RbLiRuF6 (P312), (11-20) surface, 7.9 Å film; r2SCAN+rVV10; E_vac − E_CBM 6.03 eV
Cu2MoO5 (C2/m); vdW-DF-C09; DOS near EF (about ±0.4 eV) 0.421 states/eV per atom; spin polarization P close to the Fermi level -6.33 %; largest local magnetic moment (spin contribution) 0.367 μ_B
tetragonal SiS₂, rhenium-for-silicon substitution (ReSi), 1 in 8; LAK; energy at which optical absorption first reaches 10 per micrometre 3.050 eV; R at 589 nm 16.50 %; refractive index n (λ = 589 nm) 2.365; extinction coefficient k at 589 nm 0.079; refractive index n (λ = 193 nm) 2.644; extinction coefficient k at 193 nm 1.399
Pb2Sb2O4ICl (Amm2); r2SCAN+rVV10; orientationally averaged effective hole mass (harmonic average) 2.003 m₀
Co₂AlSi₂ (P3̄m1, no. 164), gallium-for-cobalt substitution (GaCo), 1 in 12; DFT (PBEsol); ΔE_sub 2.52 eV
rutile-type RuO₂, neutral oxygen vacancy (VO), 24-atom cell, O-rich; SevenNet-l3i5 (machine-learned potential); defect formation energy 3.38 eV
chalcopyrite MgGeAs₂, selenium-for-germanium substitution (SeGe), 1 in 8; hybrid DFT (HSE06) (remark: doubtful: it includes the strain energy of another functional's geometry); ΔE_sub 2.19 eV
In₂Al₂N₃P (Pm, no. 6), neutral indium-on-phosphorus antisite defect (InP) (next to 2 Al and 2 In), 32-atom cell; DFT (PBEsol); DOS near EF (about ±0.4 eV) 0.111 states/eV per atom
MoRh₂ (Cmcm, no. 63), neutral rhodium vacancy (VRh) (next to 4 Mo and 8 Rh), 36-atom cell; hybrid DFT (HSE06); DOS near EF (about ±0.4 eV) 0.592 states/eV per atom
TaTe2H (R3m), Br substituting for Te (site 2 of 2), 1 in 32; DFT-LDA (remark: doubtful: it includes the strain energy of another functional's geometry); ΔE_sub 0.24 eV
orthorhombic BeSiN2 (Pna21), (100) surface, 12.4 Å film; hybrid DFT (HSE06); theoretical minimum direct band gap 3.843 eV
Cd₂SSe(100) slab (Pmmn, no. 59), 9.7 Å film; PET-OMAD-S (machine-learned potential); surface energy 0.67 J/m^2
YRh2B2C (I4/mmm); SevenNet-l3i5 (machine-learned potential); volume per atom 12.5 Å³/atom
HfTi2VO8 (Cm), neutral O vacancy (site 8 of 8), 36-atom cell; DFT (r2SCAN); theoretical gap between the highest occupied and lowest unoccupied levels 0.316 eV
HgGeSe(100) slab (P2₁/m, no. 11), 7.9 Å film; SCAN+rVV10; E_vac − E_CBM 4.12 eV
Mg₂PdSn₂, (101) film, about 9 Å thick (on the ordered crystal's own axes); optB88-vdW; E_vac − EF 3.94 eV